DFT results

1. AlFeMn [P4/nmm]: DFT-r2SCAN K<sub>0</sub> 107 GPa
2. Sc6OsSb2 [P-62m]: DFT-r2SCAN total magnetic moment per atom 0.00 Bohr magnetons per atom
3. MoYN<sub>2</sub> [P-1]: DFT-r2SCAN total magnetic moment per atom 0.00 Bohr magnetons per atom
4. GaFe<sub>5</sub>Ge<sub>2</sub> [Cmcm]: DFT-r2SCAN atomic volume 13.0 Å^3/atom
5. Nb2Te4O13 [P-1]: DFT-r2SCAN K<sub>0</sub> 44 GPa
6. Zn3Ta2O8 [C2/c], (010) surface: DFT-r2SCAN surface energy 0.94 J m⁻²
7. Ga<sub>3</sub>Te [R-3m], (01-12)-oriented surface: r2SCAN+rVV10 surface energy 0.44 J m⁻²
8. Hg3ZrSe2Br6 [P21/c]: r2SCAN+rVV10 rigidity modulus 10 GPa, elastic modulus (E) 27 GPa
9. Co<sub>5</sub>Mg<sub>2</sub>B<sub>4</sub> [Pbam]: DFT-r2SCAN r2SCAN full-QHA average linear CTE at 300 K 9.6 ppm/K, fraction of the positive contribution to thermal expansion canceled by modes with negative Grüneisen parameters at 300 K (r2SCAN) 0.00 %, Eα² at 300 K (Young's modulus E, mean linear CTE α from r2SCAN) 26.4 J/(m³ K²)
10. Al<sub>5</sub>Bi<sub>3</sub>O<sub>12</sub> [Ia-3d], temperature: 300, mass of: Bi, mass: 138.9: Boltzmann equation in r2SCAN, with Bi's mass set to 138.9 wave-like tunneling fraction of the lattice thermal conductivity at 300 K from the Boltzmann transport equation in r2SCAN with the mass of one element altered 46.01 %, four-phonon contribution to the total scattering rate of heat-carrying phonons at 300 K with one element's mass modified (BTE, r2SCAN) 15.3 %, κ-weighted median phonon MFP at 300 K with mass substitution on one element (Boltzmann transport, r2SCAN meta-GGA) 21.0 nm, BTE-calculated LTC along the a axis at 300 K using r2SCAN with one element assigned a different mass 2.46 W m⁻¹ K⁻¹, r2SCAN lattice thermal conductivity κ<sub>lat</sub> in the b direction at 300 K from the Boltzmann transport equation with one element's mass altered 2.46 W m⁻¹ K⁻¹, c-axis lattice thermal conductivity at 300 K from the Boltzmann transport equation in r2SCAN with the atomic mass of one element altered 2.46 W m⁻¹ K⁻¹
11. ThTe<sub>2</sub>Cl<sub>2</sub> [C2/m]: DFT-HSE06 theoretical smallest valence-to-conduction band separation at the same k-point 1.56 eV, density ρ 4.93 g/cm3, E<sub>hull</sub> (compound itself excluded from the hull) 18 meV atom⁻¹
12. SrCuSF [P4/nmm]: DFT-HSE06 heat of formation -2.25 eV per atom
13. Hf<sub>3</sub>N<sub>4</sub> [Pnma]: DFT-r2SCAN density ρ 12.19 g/cm3, cohesive energy per atom 7.26 eV per atom; vs observed: Hf3N4 (cubic (c-Hf3N4), I-43d): density = 13.06 g/cm³
14. Sr2MnMoO6 [P21/c]: r2SCAN+U theoretical E<sub>g</sub> 1.34 eV
15. YSn2 [Cmcm], (021) surface: DFT-r2SCAN E<sub>vac</sub> − E<sub>F</sub> 4.35 eV
16. monazite-type CaSeO<sub>4</sub> [P2<sub>1</sub>/c]: r2SCAN+rVV10 K<sub>0</sub> 75 GPa
17. Ti<sub>2</sub>Gd<sub>2</sub>O<sub>5</sub>Te<sub>2</sub> [I4/mmm]: DFT-r2SCAN rigidity modulus 30 GPa, elastic modulus (E) 74 GPa
18. AsS<sub>2</sub> [C2]: DFT-r2SCAN K<sub>0</sub> 14 GPa
19. Mn<sub>3</sub>O<sub>6</sub>H [Cm]: DFT-r2SCAN total magnetic moment per atom 0.40 Bohr magnetons per atom
20. laurite (RuS<sub>2</sub>): HSE06 with spin-orbit coupling where it matters, at 300 K HSE06 density-of-states hole mass m<sub>dh</sub> 9.21 m₀
21. Fe<sub>4</sub>MnSi<sub>3</sub> [Amm2]: DFT-r2SCAN density ρ 6.49 g/cm3, E<sub>hull</sub> (compound itself excluded from the hull) 15 meV atom⁻¹, cohesive energy per atom 4.76 eV per atom, density of states at the Fermi energy 0.60 per eV per atom
22. CdHg<sub>2</sub>Se<sub>3</sub> [Cc]: DFT-HSE06 atomic volume 29.3 Å^3/atom
23. ordered CdSe<sub>0.25</sub>S<sub>0.75</sub> [Pmn2<sub>1</sub>]: strained cells' levels (r2SCAN, without spin-orbit coupling) DP constant for holes 1.6 eV
24. VCuF<sub>6</sub> [P-1]: Boltzmann equation in r2SCAN (remark: without scattering by spins) lattice thermal conductivity anisotropy ratio κ<sub>max</sub>/κ<sub>min</sub> at 300 K (BTE, r2SCAN) 2.99, κ<sub>lat</sub> along the lowest-conductivity axis (T = 300 K, BTE, r²SCAN) 2.05 W m⁻¹ K⁻¹, average lattice thermal conductivity at 300 K (r2SCAN) 4.09 W m⁻¹ K⁻¹
25. Cd<sub>3</sub>Au<sub>2</sub>Ba [P6/mmm]: DFT-r2SCAN theoretical E<sub>g</sub> 0.00 eV
26. CoSmSi [P4/nmm]: DFT-r2SCAN density ρ 7.15 g/cm3, E<sub>hull</sub> (compound itself excluded from the hull) -54 meV atom⁻¹, density of states at the Fermi energy 0.35 per eV per atom
27. ordered Mg<sub>0.2</sub>Zn<sub>0.8</sub>O [P3m1]: DFT-r2SCAN total magnetic moment per atom 0.00 Bohr magnetons per atom
28. hexagonal SnNi<sub>3</sub>: DFT-r2SCAN total magnetic moment per atom 0.00 Bohr magnetons per atom
29. In3Te4 [R-3m], (0001) surface: r2SCAN+rVV10 E<sub>vac</sub> − E<sub>F</sub> 5.06 eV
30. manganocolumbite (Nb<sub>2</sub>MnO<sub>6</sub>): DFT-r2SCAN TDDFT absorption depth at 30.4 nm 11.4 nm, TDDFT absorption depth at 58.4 nm 8.5 nm, TDDFT reflectance at 30.4 nm 1.25 %, TDDFT reflectance at 58.4 nm 7.6 %
31. CuMn2S4 [Fd-3m]: DFT-r2SCAN density ρ 4.14 g/cm3, E<sub>hull</sub> (compound itself excluded from the hull) -42 meV atom⁻¹, cohesive energy per atom 3.96 eV per atom, density of states at the Fermi energy 0.37 per eV per atom
32. NiYSi [P4/nmm]: DFT-r2SCAN atomic volume 17.7 Å^3/atom